Computed values

EuGe2-type SrGe₂, (11-20) facet, 10.3 Å thick film; LDA; electron work function: 3.77 eV
WTe₂, Bi-for-W substitution in a sheet, -0.75% in-plane biaxial strain, 8.33% Bi doping; PBE; electron work function: 4.33 eV
orthorhombic PdAuSn₈ (C222, #21), (010) facet, 17.4 Å thick film; PBEsol; electron work function: 4.06 eV
MoAlB MAB phase, (001) facet, 4.6 Å thick film; LDA; electron work function: 4.58 eV
hcp Cu, (10-10) facet, 13.1 Å thick film; r2SCAN; electron work function: 4.68 eV; vs measured: Cu (Fm-3m): work function = 4.4 eV (clean surface)
orthorhombic AuCuSn₈ (C222, #21), (010) facet, 11.8 Å thick film; PBE+rVV10L; electron work function: 4.07 eV
PdTe, slab model of the (11-20) surface, thickness of about 10 Å, with substitution of the outermost Pd by Pt; HSE06; electron work function: 4.99 eV
alpha-Zr, (11-20) facet, 9.7 Å thick film; PBE; electron work function: 3.12 eV; vs measured: Zr (P63/mmc): work function = 4.09 eV
triclinic Li₉Al₄ (P-1, #2), (100) facet, 4.3 Å thick film; PBE; electron work function: 2.96 eV
rhombohedral TiVC₂ (R-3m, #166), (10-10) facet, 5.2 Å thick film; PW91; electron work function: 4.12 eV
BaHg (Pm-3m), (110) surface, 8.7 Å film; PBEsol; electron work function: 2.58 eV
orthorhombic VCoSi (Pnma, #62), (100) facet, 8.9 Å thick film; PBE; electron work function: 4.83 eV
orthorhombic HfTaSi (Ima2, #46), (010) facet, 6.3 Å thick film; PBE; electron work function: 3.49 eV
Ni3S2, (10-11) film, about 12 Å thick, with Ga for the outermost Ni; AM05; electron work function: 4.14 eV
ScIn₂Al₃S₃Te₆, 2D slab; rSCAN (remark: doubtful); electron work function: 5.56 eV
Sr2CuO4, (001) film, about 12 Å thick (on the ordered crystal's own axes), with Ca for the outermost Sr; LDA; electron work function: 4.84 eV
MgAg2, (001) film, about 10 Å thick ({0001} on the underlying hexagonal axes), with Hg for the outermost Ag; r²SCAN+D3(BJ) (remark: doubtful: the cells may differ in a second way, such as a distortion that only some of them made, so their differences needn't come from the stated change); electron work function: 4.04 eV
rock-salt AlAs (Fm-3m), (110) surface, 13.0 Å film; rSCAN; electron work function: 4.84 eV
MnP-type PtGe, (001) facet, 9.1 Å thick film; LDA; electron work function: 4.94 eV
rhombohedral Zr₂Pt₂GeSi (R3m, #160), (11-20) facet, 6.5 Å thick film; PBE; electron work function: 4.01 eV
monoclinic Ru₂PtNi (Cm, #8), (010) facet, 8.0 Å thick film; r2SCAN; electron work function: 4.68 eV
tetragonal Li₂AuNiO₄ (I-4m2, #119), (100) facet, 8.6 Å thick film; PW91; electron work function: 4.98 eV
orthorhombic Ba₂PdO₃ (Immm, #71), (100) facet, 9.7 Å thick film; r2SCAN; electron work function: 2.34 eV
rock-salt ZrC (Fm-3m, #225), (001) facet, 9.3 Å thick film; PBEsol; electron work function: 4.02 eV; vs measured: ZrC (Fm-3m): work function = 3.8 eV
Fe4Co (I4/m), (110) surface, 4.4 Å film; PBEsol; electron work function: 4.16 eV
tetragonal AgCoAl (I4mm, #107), (110) facet, 10.2 Å thick film; r2SCAN; electron work function: 4.66 eV
hexagonal CoFe (P-6m2, #187), (11-20) facet, 4.9 Å thick film; PBE (remark: doubtful); electron work function: 4.49 eV
monoclinic CoNiGeSi (P2₁/m, #11), (001) facet, 17.5 Å thick film; LDA; electron work function: 4.77 eV
orthorhombic SiSn (Pmma, #51), (001) facet, H-passivated thin film, t = 18.1 Å; PBEsol; electron work function: 4.17 eV
tetragonal Zr₂Rh (I4/mcm, #140), (101) facet, 6.3 Å thick film; PBEsol; electron work function: 3.93 eV
tetragonal LiGe (I4₁/amd, #141), (001) facet, 11.4 Å thick film; PBE; electron work function: 3.15 eV
orthorhombic PtPdGeSi (Pmn2₁, #31), (100) facet, 3.6 Å thick film; PW91; electron work function: 4.82 eV